{"compound": "Sb-doped InGaZnO4 (R3m, 25% of Zn sites substituted, 3.1×10²¹ cm⁻³)", "system": "crystal with Ga and Zn in separate layers, periodic array of neutral dopants, at the undoped r2SCAN lattice, site symmetry 1", "method": "r²SCAN", "remark": "not checked against measurements; the host is distorted throughout the cell; another form is close in energy, and other methods may prefer it", "avg. NN bond length at the Sb atom [Å]": 2.169, "min. NN distance of Sb [Å]": 2.008, "length of the longest bond between antimony and its nearest neighbours [Å]": 2.604, "off-centre displacement of antimony [Å]": 0.30, "average nearest-neighbor distance of the replaced atom in the undoped crystal [Å]": 1.987, "average linear lattice strain if the cell were allowed to relax [%]": 1.200}